DFT results

Formula	System	Theory	Remark	Minimum bond distance r$_{min}$(Co–Co) [Å]	Co-Co bond length (max) [Å]	Smallest r(Co–Si) to the adsorbed species [Å]	Largest Co(surface)–Si(adsorbate) bond distance [Å]
bare Co(0001) slab	surface Co atom (bonded to 9 Co, and to 2 Si of the adsorbate; 0.1 Å above the adsorbate-free surface's top heavy atom) beside reacted Si2H6 (split into H4Si2 (on Co) and 2 × H (on Co)), coverage 1.19 per nm²	r2SCAN+rVV10	other products may be lower	2.44	2.59	2.28	2.29